Simulation summary

A surface Mg atom (bonded to 5 O, and to N of the adsorbate; 0.2 Å above the adsorbate-free surface's top heavy atom; one of 3 alike) beside intact adsorbed Sn(NMe2)4 on bare MgO(100) (coverage 0.71 per nm²) was studied in HSE06 ΔSCF on r2SCAN+rVV10 geometries (remark: its lab check passed, but had no case like this), where its ΔBE(Mg 2p3/2) vs. the substrate peak equals 0.42 eV.
Within PBEsol ΔSCF on r2SCAN+rVV10 geometries, a Mg atom (bonded to 3 C, and to 3 O of the surface) of intact adsorbed MgCp2 on ZrO2(-111) (monoclinic, clean surface) (coverage = 0.75/nm2) (remark: not checked against measurements; partly dissociated, with a bond stretched by over 18%) is found to have a Mg 2p3/2 core-level shift vs. Mg bonded to 10 C in gas-phase magnesocene of -1.47 eV.